| compound | space group | case | theory | remark | electron work function [eV] |
|---|---|---|---|---|---|
| (10-11) In2 N1 Ti2 surface | R-3m | 10.8 Å thick film | r2SCAN+rVV10 | - | 3.59 |
| In1 Ti1 | - | (001) slab, approximately 10 Å in thickness, {10-10}-oriented in the parent hexagonal frame, gallium in place of the outermost indium | SOGGA | - | 4.59 |
| BaSrCu2Si2 | P-3m1 | (11-20) surface, 4.1 Å film | DFT (LDA) | - | 2.57 |
| (001) Fe1 Pt2 surface | I4_1/amd | 11.5 Å thick film | DFT-HSE06 | doubtful: the cells may be in different spin or electronic states, so their differences needn't come from the stated change | 4.90 |
| (010) Eu1 Ir1 Sn2 surface | Cmcm | 11.0 Å thick film | DFT-r2SCAN | - | 2.89 |
| Mo2SSe2Te | - | neutral Mo vacancy (next to 2 S, 2 Se and 2 Te) in a sheet, 36-atom cell | DFT-r2SCAN | doubtful | 4.72 |
| (110) Ag1 Hf3 Mn2 surface | P4/mmm | 6.6 Å thick film | DFT-PBEsol | - | 4.17 |
| VMo4 | C2/m | (010) surface, 4.4 Å film | r2SCAN+SOC | - | 4.50 |